Simulation summary

K$_2$BaCd$_2$O$_4$ [#12]
functional: PBEsol
static dielectric constant: 11.2

Rb$_2$CdZrO$_4$ [#82]
functional: PBEsol
static dielectric constant: 10.0

N2H8AtCl [F-43m]
functional: r2SCAN
static dielectric constant: 11.3

KLi$_2$SbSe$_3$S [#8]
functional: PBEsol
remark: doubtful
static dielectric constant: 8.8

Sr$_2$Y$_2$NaAgSe$_6$ [#38]
functional: PBEsol
static dielectric constant: 18.4

Sr2ThLi2Se5 [C2/m]
functional: r2SCAN
static dielectric constant: 14.7

BeMg$_3$Se$_4$ [#121]
functional: r2SCAN
static dielectric constant: 7.2

K$_4$HgSb$_2$ [#166]
functional: PBEsol
remark: doubtful
static dielectric constant: 8.8